First-principles data

| Compound | Space group | Theory | Remark | Result | lab value |
|---|---|---|---|---|---|
| Ba3Ir7Zn4In4 | Cmmm | r2SCAN meta-GGA | - | largest atomic magnetic moment 0.35 μB; saturation magnetization 0.02 T; Fermi-level spin polarization magnitude 15 %; FM stabilisation energy against the most favourable competing order 2 meV per magnetic atom | - |
| Pr4Mn3GeO12 | P-1 | r²SCAN+U | 4f moments left out | largest atomic magnetic moment 4.07 μB; saturation magnetization 0.62 T; FM stabilisation energy against the most favourable competing order 22 meV per magnetic atom | - |
| V2O3 | C2/m | r²SCAN+U | the magnetic order is undecided | largest atomic magnetic moment 1.72 μB; saturation magnetization 0.00 T; Fermi-level spin polarization magnitude 0.0 %; FM stabilisation energy against the most favourable competing order -6 meV per magnetic atom | V2O3 (monoclinic, C2/c): ordered moment = 1.2 μB (for V, low-temperature insulating phase) |
| Ca2CuFeO4 | Imma | r²SCAN+rVV10 | - | largest atomic magnetic moment 3.67 μB; saturation magnetization 0.00 T; FM stabilisation energy against the most favourable competing order -103.7 meV per magnetic atom | - |